At the SevenNet-l3i5 (machine-learned potential) level, GaZn₃Ni₃Sb (Amm2, no. 38) (P = 4 GPa) shows an average volume per atom of 13.7 Å3/atom.